DFT results

When the (001) surface of FePt3Ga in C2/c (6.6 Å film) is calculated with DFT (PBEsol), the density of electronic states g(E) within roughly 0.2 eV on either side of the Fermi level is 0.664 states/eV per atom and the largest atomic spin magnetic moment is 3.170 μB.
When the (101) surface of Zr4NiCu in P4/mcc (8.0 Å film) is calculated with DFT (r2SCAN), the density of electronic states g(E) within roughly 0.2 eV on either side of the Fermi level is 1.176 states/eV per atom.
We ran r2SCAN+D3(BJ) on a sheet of HfTi2VSe8 in P2/m (2 layers) (remark: doubtful) and found that its density of electronic states g(E) within roughly 0.2 eV on either side of the Fermi level is 0.298 states/eV per atom.
When the (11-20) surface of VMoC in P3m1 (5.9 Å film) is calculated with BEEF-vdW, the density of electronic states g(E) within roughly 0.2 eV on either side of the Fermi level is 0.984 states/eV per atom.
When the (010) surface of YZr2Ga in Cmcm (10.3 Å film) is calculated with DFT-LDA, the density of electronic states g(E) within roughly 0.2 eV on either side of the Fermi level is 1.205 states/eV per atom.
When the (100) surface of SrPtGa3 in Cmcm (6.3 Å film) is calculated with rev-vdW-DF2, the density of electronic states g(E) within roughly 0.2 eV on either side of the Fermi level is 0.483 states/eV per atom.
We ran MS0 on an A15 Mo(001) slab (10.6-Å-thick slab) and found that its density of electronic states g(E) within roughly 0.2 eV on either side of the Fermi level is 0.835 states/eV per atom.
We ran DFT (r2SCAN) on PdPtCa2 in Fm-3m and found that its density of electronic states g(E) within roughly 0.2 eV on either side of the Fermi level is 0.223 states/eV per atom and its average electron speed at the Fermi level is 5.692 10⁵ m/s.
We ran DFT-LDA on a MnW3V4(110) slab in P4/mmm (4.2-Å-thick slab) and found that its density of electronic states g(E) within roughly 0.2 eV on either side of the Fermi level is 1.485 states/eV per atom.
We ran DFT (PBEsol) on an AlAgPdHf(110) slab in F-43m (11.4-Å-thick slab) and found that its density of electronic states g(E) within roughly 0.2 eV on either side of the Fermi level is 0.572 states/eV per atom.
When a (001)-oriented slab of AlNi2Pt6 (thickness ≈ 8 Å, indices referred to the ordered cell, Pd substituted for the outermost Pt) is calculated with DFT (r2SCAN), the density of electronic states g(E) within roughly 0.2 eV on either side of the Fermi level is 0.825 states/eV per atom, the spin polarization near the Fermi level is -28.08 % and the largest atomic spin magnetic moment is 0.947 μB.
We ran MS-PBEl on a TcCs2Br4I2(101) slab in I4/mmm (12.4-Å-thick slab) and found that its density of electronic states g(E) within roughly 0.2 eV on either side of the Fermi level is 1.557 states/eV per atom.
When the (110) surface of NbAu4 in I4/m (13.5 Å film) is calculated with vdW-DF-C09, the density of electronic states g(E) within roughly 0.2 eV on either side of the Fermi level is 0.632 states/eV per atom.
We ran mTASK on a FeHfScMg(110) slab in P4mm (6.5-Å-thick slab) (remark: doubtful) and found that its density of electronic states g(E) within roughly 0.2 eV on either side of the Fermi level is 0.768 states/eV per atom.
We ran HSE12s on a (0001)-oriented slab of Al3Cr (approximately 9 Å thick, with Zn on the outermost Al sites) and found that its density of electronic states g(E) within roughly 0.2 eV on either side of the Fermi level is 0.350 states/eV per atom, its spin polarization near the Fermi level is -13.81 % and its largest atomic spin magnetic moment is 4.138 μB.
When an AlPtCaSr(11-20) slab in R3m (8.6-Å-thick slab) is calculated with DFT-LDA (remark: doubtful), the density of electronic states g(E) within roughly 0.2 eV on either side of the Fermi level is 0.742 states/eV per atom.
When a Ga2Au2CaSr(11-20) slab in P-3m1 (6.8-Å-thick slab) is calculated with DFT (r2SCAN), the density of electronic states g(E) within roughly 0.2 eV on either side of the Fermi level is 0.726 states/eV per atom.
We ran hybrid DFT (HSE06) on the (100) surface of CaAuBi2 in I4/mmm (11.7 Å film) and found that its density of electronic states g(E) within roughly 0.2 eV on either side of the Fermi level is 0.386 states/eV per atom.
When a W2TaTi(010) slab in Imm2 (4.5-Å-thick slab) is calculated with WC, the density of electronic states g(E) within roughly 0.2 eV on either side of the Fermi level is 1.296 states/eV per atom.
When a (11-20)-oriented slab of ScLaSe2 (thickness ≈ 12 Å, indices referred to the ordered cell, Lu substituted for the outermost La) is calculated with MGGAC, the density of electronic states g(E) within roughly 0.2 eV on either side of the Fermi level is 0.505 states/eV per atom.
When the (110) surface of NbWMo in C2/m (7.8 Å film) is calculated with DFT (r2SCAN), the density of electronic states g(E) within roughly 0.2 eV on either side of the Fermi level is 0.823 states/eV per atom.
When a TaHfSi2C4(11-20) slab in P3m1 (8.1-Å-thick slab) is calculated with DFT (PBEsol), the density of electronic states g(E) within roughly 0.2 eV on either side of the Fermi level is 0.193 states/eV per atom.
We ran v2-sregTM on Sr2AgGa in P4/mmm and found that its density of electronic states g(E) within roughly 0.2 eV on either side of the Fermi level is 0.740 states/eV per atom.
We ran DFT-LDA on a GaRu4Sc5(101) slab in P4/mmm (9.4-Å-thick slab) and found that its density of electronic states g(E) within roughly 0.2 eV on either side of the Fermi level is 0.822 states/eV per atom.
We ran HSEsol on Sc2SbS in R3m and found that its density of electronic states g(E) within roughly 0.2 eV on either side of the Fermi level is 0.459 states/eV per atom and its average electron speed at the Fermi level is 4.246 10⁵ m/s.
When the (001) surface of Pt8PdAl2 in C2/m (11.9 Å film) is calculated with vdW-DF3-opt2, the density of electronic states g(E) within roughly 0.2 eV on either side of the Fermi level is 0.852 states/eV per atom.
We ran DFT-LDA on a Zn3Pt2Rh(101) slab in P4/mmm (11.4-Å-thick slab) and found that its density of electronic states g(E) within roughly 0.2 eV on either side of the Fermi level is 0.379 states/eV per atom.
We ran DFT (r2SCAN) on the (001) surface of WSTe in F-43m (10.2 Å film) and found that its density of electronic states g(E) within roughly 0.2 eV on either side of the Fermi level is 0.550 states/eV per atom.
We ran r2SCAN+rVV10 on a Co6TaTi5(010) slab in Cmmm (6.3-Å-thick slab) (remark: doubtful) and found that its density of electronic states g(E) within roughly 0.2 eV on either side of the Fermi level is 0.652 states/eV per atom, its spin polarization near the Fermi level is 4.38 % and its largest atomic spin magnetic moment is 1.398 μB.
When a NiCo2Ir(11-20) slab in P-6m2 (3.9-Å-thick slab) is calculated with DFT-LDA, the density of electronic states g(E) within roughly 0.2 eV on either side of the Fermi level is 1.782 states/eV per atom, the spin polarization near the Fermi level is -42.80 % and the largest atomic spin magnetic moment is 1.938 μB.
When a Ga5Au2(001) slab in C2/c (12.3-Å-thick slab) is calculated with hybrid DFT (HSE06), the density of electronic states g(E) within roughly 0.2 eV on either side of the Fermi level is 0.265 states/eV per atom.
We ran hybrid DFT (HSE06) on a (100)-oriented slab of TaHf2Si2 (thickness ≈ 14 Å, indices referred to the ordered cell, Zr substituted for the outermost Hf) and found that its density of electronic states g(E) within roughly 0.2 eV on either side of the Fermi level is 0.528 states/eV per atom.